Crystal	Symmetry	Case	Theory	Remark	Defect formation energy [eV]
S$_8$Zr$_5$	C2/m	neutral V$_\text{Zr}$ (site 3 of 3), supercell size: 26 atoms, chemical potential limit: Zr-rich	WC	doubtful: it includes the strain energy of another functional's geometry	3.84
Ag$_4$AlIn$_3$Sr$_2$	P-4m2	neutral Ag$_\text{i}$, 30-atom supercell, referenced to the pure elements	DFT (PBEsol)	-	0.96
CoPd$_2$Sc$_4$Zn	R-3m	neutral V$_\text{Sc}$ (next to 1 Co, 4 Pd, 6 Sc and 3 Zn), 32-atom supercell, referenced to the pure elements	DFT (PBEsol)	-	2.17
BaPbF6	R-3m	neutral F vacancy, 24-atom cell, from the pure elements	hybrid DFT (HSE06)	-	2.93